Compound	Symmetry	Method	Remark	Magnetic moment [μB per atom]
ordered Hf0.5Zr0.5O2	P-4m2	r2SCANh	-	0.00
ThSbI	F-43m	r2SCAN+rVV10	-	0.00
CaCO3	P212121	DFT-HSE06	-	0.00
Rb2FeCl4	Fmmm	r2SCAN+U+rVV10	-	0.00
Mn2TiTcO6	P-1	r2SCAN+U	-	0.00
YbPt2	P6/mmm	DFT-r2SCAN	-	0.09
Li2Ca2Mg15	R-3m	DFT-r2SCAN	-	0.00
MnFeCo3	P2/m	DFT-r2SCAN	-	2.35
PbBi2O4	Cmcm	r2SCAN+rVV10	-	0.00
NaB2F7	Cc	DFT-PBE	-	0.00
RaSrSnO4	Aem2	DFT-r2SCAN	-	0.00
CaTa2O6	R32	DFT-r2SCAN	-	0.00
Mn6Fe3Ga	I41md	DFT-r2SCAN	-	1.43
KSiB6P	R3m	r2SCAN+rVV10	-	0.00
Lu2Fe3Si	P63/mmc	DFT-PBE	-	0.00
CoNi2Be5	P4/mmm	DFT-r2SCAN	-	0.00
BaSr2F6	P-62m	PBE0	-	0.00
MgC2	C2/c	DFT-r2SCAN	-	0.00
Y3Mg2N4Cl	P-3m1	DFT-r2SCAN	-	0.00
Mn4FeGe	C2/m	DFT-r2SCAN	-	0.00
NiAlCrO4	P21	r2SCAN+U	-	0.14
ε-FeO(OH)	Pmn21	DFT-r2SCAN	-	0.00
GdAg2	Imma	r2SCAN+rVV10	-	2.56
Mg2Ni6BH	Fm-3m	DFT-PBEsol	-	0.00
Li2SrTiO4	I-4	r2SCANh	-	0.00
ZnCoSeS	I212121	DFT-r2SCAN	-	0.00
ThIr2As2	P4/nmm	DFT-r2SCAN	the magnetic order is undecided	0.00
Ba7PdZn	C2/m	DFT-r2SCAN	-	0.15
KSbO3	R-3	DFT-HSE06	-	0.00
Gd2Ni2Pb	Cmmm	DFT-r2SCAN	-	0.00
CsEr2Cl7	C2	vdW-DF3-opt2	4f moments left out	0.00
Sr2IBrF2	P4mm	r2SCAN+rVV10	-	0.00